Calculations on zinc substituting for titanium in 1T-TiS2 [#164] (1/9 substitution) with rVV10 yield a ΔE_sub of 4.35 eV. Calculations on Zn substituting for Ca in Ca3AlO [Pm-3m] (1 in 24) with LDA (remark: doubtful: it includes the strain energy of another functional's geometry) yield a ΔE_sub of 2.12 eV. Calculations on V substituting for Zr in ZrRh3Zn2 [P-3m1] (1 in 6) with HSE06 (remark: doubtful: it includes the strain energy of another functional's geometry) yield a ΔE_sub of 1.41 eV. Calculations on tellurium substituting for sulfur (site 1 of 3) in HfSn3S4Se4 [#1] (1/12 substitution) with HSE06+D3(BJ) yield a ΔE_sub of 1.12 eV. With LDA, we obtain for silver substituting for ruthenium in Ba3ZrRu2O9 [#194] (1/4 substitution) (remark: doubtful: it includes the strain energy of another functional's geometry) a ΔE_sub of 3.91 eV. With r2SCAN, we obtain for antimony substituting for indium (site 1 of 2) in monoclinic InVO4 [#12] (1/4 substitution) a ΔE_sub of 1.79 eV. Calculations on cadmium substituting for silver (site 7 of 8) in AuAg8In3 [#156] (1/32 substitution) with SevenNet-0 (machine-learned potential) yield a ΔE_sub of -0.18 eV. With PBEsol, we obtain for tin substituting for chromium (8-fold site) in Cr4VTe8 [#164] (1/8 substitution) a ΔE_sub of 0.48 eV. With LDA, we obtain for Zr substituting for Ti in Ti2Rh6B [Fm-3m] (1 in 8) (remark: doubtful: it includes the strain energy of another functional's geometry) a ΔE_sub of -0.59 eV. With GAM, we obtain for gallium substituting for boron (site 3 of 3) in GdB4 [#127] (1/32 substitution) (remark: doubtful: it includes the strain energy of another functional's geometry) a ΔE_sub of 3.17 eV. With MACE-MPA-0 (machine-learned potential), we obtain for palladium substituting for platinum in CaLaPt4 [#216] (1/16 substitution) a ΔE_sub of 0.35 eV. Calculations on sulfur substituting for tellurium in V3Te2 [#139] (1/10 substitution) with vdW-DF-cx (remark: doubtful: it includes the strain energy of another functional's geometry) yield a ΔE_sub of -1.37 eV. With HSE06, we obtain for zirconium substituting for scandium in a sheet of ScSe2 (1/12 substitution) a ΔE_sub of 0.79 eV. Calculations on P substituting for Bi in LaYBi2 [R-3m] (1 in 14) with HSE06 yield a ΔE_sub of -0.73 eV. Calculations on tin substituting for indium in Mg3HfIn4 [#12] (1/16 substitution) with HSE06 yield a ΔE_sub of 0.03 eV. With HSE06, we obtain for sulfur substituting for oxygen in anti-ThCr2Si2-type La2BiO2 (1/10 substitution) a ΔE_sub of 4.04 eV. Calculations on iodine substituting for selenium in Sc2Se [#164] (1/9 substitution) with MACE-MPA-0 (machine-learned potential) yield a ΔE_sub of 2.21 eV. With HSE06, we obtain for niobium substituting for zirconium in Zr2GaSb3 [#115] (1/8 substitution) (remark: doubtful: it includes the strain energy of another functional's geometry) a ΔE_sub of 0.98 eV. Calculations on yttrium substituting for ruthenium in layered perovskite Sr2RuO4 [#139] (1/5 substitution) with PBEsol yield a ΔE_sub of -5.26 eV. Calculations on Al substituting for In in PdAu3In [C2/c] (1 in 6) with PBEsol yield a ΔE_sub of -0.48 eV. Calculations on titanium substituting for vanadium (next to 3 Ge and 7 Si) in ordered VMoGe1.5Si2.5 [#38] (1/6 substitution) with rev-vdW-DF2 (remark: doubtful: it includes the strain energy of another functional's geometry) yield a ΔE_sub of -0.22 eV. Calculations on tin substituting for tantalum (site 2 of 3) in Ta6Mo [#139] (1/30 substitution) with r2SCAN yield a ΔE_sub of -0.18 eV. Calculations on Br substituting for Se (next to 3 Zr) in Zr2TiSe3Te3 [Cm] (1 in 9) with HSE06+D3(BJ) yield a ΔE_sub of -0.11 eV. With vdW-DF2, we obtain for tantalum substituting for hafnium in HfIrRhSn [#119] (1/8 substitution) (remark: doubtful: it includes the strain energy of another functional's geometry) a ΔE_sub of 1.51 eV.